Calculated properties

formula, space group, experiment, method, result
MnPd₄, I4/m, -, "r2SCAN, quasi-harmonic to first order", mean linear thermal expansion at 300 K by r2SCAN 12.78 10⁻⁶/K; mean linear thermal expansion from 300 to 1000 K by r2SCAN 13.2 10⁻⁶/K; mean Grüneisen parameter at 300 K by r2SCAN 2.28; thermal pressure coefficient at 300 K by r2SCAN 6.20 MPa/K
LiAlSe₂, I4̄2d, -, "r2SCAN+rVV10, quasi-harmonic to first order", mean linear thermal expansion at 300 K by r2SCAN 10.1 10⁻⁶/K; mean Grüneisen parameter at 300 K by r2SCAN 0.78; thermal pressure coefficient at 300 K by r2SCAN 1.24 MPa/K; thermal expansion along a at 300 K by r2SCAN 18.8 10⁻⁶/K; thermal expansion along b at 300 K by r2SCAN 18.8 10⁻⁶/K; thermal expansion along c at 300 K by r2SCAN -7.3 10⁻⁶/K
Sc₂ZrTe₄, C2/m, -, "r2SCAN, quasi-harmonic to first order", mean linear thermal expansion at 300 K by r2SCAN 11.7 10⁻⁶/K; mean linear thermal expansion from 300 to 1000 K by r2SCAN 12.1 10⁻⁶/K; mean Grüneisen parameter at 300 K by r2SCAN 1.268; thermal pressure coefficient at 300 K by r2SCAN 1.77 MPa/K
GaTi3N2, P63/mmc, -, "r2SCAN, quasi-harmonic to first order", mean linear thermal expansion at 300 K by r2SCAN 7.97 10⁻⁶/K; mean linear thermal expansion from 300 to 1000 K by r2SCAN 9.3 10⁻⁶/K; mean Grüneisen parameter at 300 K by r2SCAN 1.62; thermal pressure coefficient at 300 K by r2SCAN 4.56 MPa/K
Nb4Ni4Si7, I4/mmm, -, "r2SCAN, quasi-harmonic to first order", mean linear thermal expansion at 300 K by r2SCAN 8.3 10⁻⁶/K; mean linear thermal expansion from 300 to 1000 K by r2SCAN 9.1 10⁻⁶/K; mean Grüneisen parameter at 300 K by r2SCAN 1.83; thermal pressure coefficient at 300 K by r2SCAN 5.11 MPa/K
FeN, F4̄3m, -, "r2SCAN, quasi-harmonic to first order", mean linear thermal expansion at 300 K by r2SCAN 1.3 10⁻⁶/K; mean linear thermal expansion from 300 to 1000 K by r2SCAN 2.51 10⁻⁶/K; mean Grüneisen parameter at 300 K by r2SCAN 0.23; thermal pressure coefficient at 300 K by r2SCAN 0.67 MPa/K
cubic ZrN, -, "linear thermal expansion coefficient 7.24 10⁻⁶/K (293 to 1373 K, porosity 4.4%)", "r2SCAN, quasi-harmonic to first order", mean linear thermal expansion at 300 K by r2SCAN 6.7 10⁻⁶/K; mean linear thermal expansion from 300 to 1000 K by r2SCAN 7.88 10⁻⁶/K; mean Grüneisen parameter at 300 K by r2SCAN 1.87; thermal pressure coefficient at 300 K by r2SCAN 5.18 MPa/K
HfZr₄C₄, P1̄, -, "r2SCAN, quasi-harmonic to first order", mean linear thermal expansion at 300 K by r2SCAN 5.3 10⁻⁶/K; mean linear thermal expansion from 300 to 1000 K by r2SCAN 6.3 10⁻⁶/K; mean Grüneisen parameter at 300 K by r2SCAN 1.32; thermal pressure coefficient at 300 K by r2SCAN 2.97 MPa/K
Nb5CuSn3, P63/mcm, -, "r2SCAN, quasi-harmonic to first order", mean linear thermal expansion at 300 K by r2SCAN 8.2 10⁻⁶/K; mean linear thermal expansion from 300 to 1000 K by r2SCAN 8.6 10⁻⁶/K; mean Grüneisen parameter at 300 K by r2SCAN 1.83; thermal pressure coefficient at 300 K by r2SCAN 3.97 MPa/K
HfZr7, P-6m2, -, "r2SCAN, quasi-harmonic to first order", mean linear thermal expansion at 300 K by r2SCAN 6.5 10⁻⁶/K; mean linear thermal expansion from 300 to 1000 K by r2SCAN 6.8 10⁻⁶/K; mean Grüneisen parameter at 300 K by r2SCAN 1.07; thermal pressure coefficient at 300 K by r2SCAN 1.88 MPa/K
CoNiSi, Pnma, -, "r2SCAN, quasi-harmonic to first order", mean linear thermal expansion at 300 K by r2SCAN 10.3 10⁻⁶/K; mean linear thermal expansion from 300 to 1000 K by r2SCAN 11.2 10⁻⁶/K; mean Grüneisen parameter at 300 K by r2SCAN 1.81; thermal pressure coefficient at 300 K by r2SCAN 6.27 MPa/K
ScNi3Si2, C2/m, -, "r2SCAN, quasi-harmonic to first order", mean linear thermal expansion at 300 K by r2SCAN 9.6 10⁻⁶/K; mean linear thermal expansion from 300 to 1000 K by r2SCAN 10.65 10⁻⁶/K; mean Grüneisen parameter at 300 K by r2SCAN 1.67; thermal pressure coefficient at 300 K by r2SCAN 4.74 MPa/K
β-Ca₂SiO₄, P2₁/c, "linear thermal expansion coefficient 14.4 10⁻⁶/K (β, mean)", "r2SCAN, quasi-harmonic to first order", mean linear thermal expansion at 300 K by r2SCAN 12.1 10⁻⁶/K; mean linear thermal expansion from 300 to 1000 K by r2SCAN 13.6 10⁻⁶/K; mean Grüneisen parameter at 300 K by r2SCAN 1.56; thermal pressure coefficient at 300 K by r2SCAN 3.82 MPa/K
NaGe₂N₃, Cmc2₁, -, "r2SCAN, quasi-harmonic to first order", mean linear thermal expansion at 300 K by r2SCAN 5.5 10⁻⁶/K; mean linear thermal expansion from 300 to 1000 K by r2SCAN 7.1 10⁻⁶/K; mean Grüneisen parameter at 300 K by r2SCAN 1.02; thermal pressure coefficient at 300 K by r2SCAN 2.45 MPa/K
Cr3Si-type Nb₃Rh, -, -, "r2SCAN, quasi-harmonic to first order", mean linear thermal expansion at 300 K by r2SCAN 5.5 10⁻⁶/K; mean linear thermal expansion from 300 to 1000 K by r2SCAN 5.7 10⁻⁶/K; mean Grüneisen parameter at 300 K by r2SCAN 1.48; thermal pressure coefficient at 300 K by r2SCAN 3.47 MPa/K
BaLa₂ZnO₅, I4/mcm, -, "r2SCAN, quasi-harmonic to first order", mean linear thermal expansion at 300 K by r2SCAN 13.8 10⁻⁶/K; mean linear thermal expansion from 300 to 1000 K by r2SCAN 14.7 10⁻⁶/K; mean Grüneisen parameter at 300 K by r2SCAN 2.04; thermal pressure coefficient at 300 K by r2SCAN 4.78 MPa/K
Th₂N₂Te, I4/mmm, -, "r2SCAN, quasi-harmonic to first order", mean linear thermal expansion at 300 K by r2SCAN 10.0 10⁻⁶/K; mean linear thermal expansion from 300 to 1000 K by r2SCAN 10.52 10⁻⁶/K; mean Grüneisen parameter at 300 K by r2SCAN 1.51; thermal pressure coefficient at 300 K by r2SCAN 2.39 MPa/K
Fe7Co, Im-3m, -, "r2SCAN, quasi-harmonic to first order", mean linear thermal expansion at 300 K by r2SCAN 11.34 10⁻⁶/K; mean linear thermal expansion from 300 to 1000 K by r2SCAN 12.4 10⁻⁶/K; mean Grüneisen parameter at 300 K by r2SCAN 1.91; thermal pressure coefficient at 300 K by r2SCAN 6.28 MPa/K
CrB-type ZrSi, -, ZrSi (phase not stated): linear thermal expansion coefficient 8.3 10⁻⁶/K, "r2SCAN, quasi-harmonic to first order", mean linear thermal expansion at 300 K by r2SCAN 7.5 10⁻⁶/K; mean linear thermal expansion from 300 to 1000 K by r2SCAN 8.3 10⁻⁶/K; mean Grüneisen parameter at 300 K by r2SCAN 1.59; thermal pressure coefficient at 300 K by r2SCAN 3.29 MPa/K
Y₃Ga₅O₁₂, Ia3̄d, "linear thermal expansion coefficient 4.5 10⁻⁶/K (garnet, single crystal, approximate literature average)", "r2SCAN, quasi-harmonic to first order", mean linear thermal expansion at 300 K by r2SCAN 7.1 10⁻⁶/K; mean linear thermal expansion from 300 to 1000 K by r2SCAN 8.5 10⁻⁶/K; mean Grüneisen parameter at 300 K by r2SCAN 1.35; thermal pressure coefficient at 300 K by r2SCAN 3.66 MPa/K
Y₂Ni₂Al, Immm, -, "r2SCAN, quasi-harmonic to first order", mean linear thermal expansion at 300 K by r2SCAN 12.64 10⁻⁶/K; thermal pressure coefficient at 300 K by r2SCAN 3.55 MPa/K; thermal expansion along a at 300 K by r2SCAN -2.5 10⁻⁶/K; thermal expansion along b at 300 K by r2SCAN 15.0 10⁻⁶/K; thermal expansion along c at 300 K by r2SCAN 25.3 10⁻⁶/K
ThRh₅As₂, Immm, -, "r2SCAN, quasi-harmonic to first order", mean linear thermal expansion at 300 K by r2SCAN 10.2 10⁻⁶/K; mean linear thermal expansion from 300 to 1000 K by r2SCAN 10.7 10⁻⁶/K; mean Grüneisen parameter at 300 K by r2SCAN 2.45; thermal pressure coefficient at 300 K by r2SCAN 5.84 MPa/K
Ta6Cu8Be15, Fm-3m, -, "r2SCAN, quasi-harmonic to first order", mean linear thermal expansion at 300 K by r2SCAN 9.0 10⁻⁶/K; mean linear thermal expansion from 300 to 1000 K by r2SCAN 10.5 10⁻⁶/K; mean Grüneisen parameter at 300 K by r2SCAN 1.54; thermal pressure coefficient at 300 K by r2SCAN 4.67 MPa/K
Zn₃CoFe₈O₁₆, P4̄m2, -, "r2SCAN, quasi-harmonic to first order", mean linear thermal expansion at 300 K by r2SCAN 7.1 10⁻⁶/K; mean linear thermal expansion from 300 to 1000 K by r2SCAN 8.5 10⁻⁶/K; mean Grüneisen parameter at 300 K by r2SCAN 1.24; thermal pressure coefficient at 300 K by r2SCAN 3.80 MPa/K